Computed values

## non-crystalline InGaZnO$_4$, O atom (bonded to 1 In, 1 Ga and 1 Zn; 2.93 Å from the defect) at an O vacancy (charge +2; the missing O was bonded to 2 In, 1 Ga and 1 Zn; nearest metals Zn at 2.5 Å, In at 2.5 Å, Ga at 2.7 Å, In at 2.8 Å and Zn at 3.1 Å)
LAK on r²SCAN geometries results
remark: such values missed their lab check; a learned potential made the glass
¹⁷O quadrupole coupling constant (C_Q): 5.44 MHz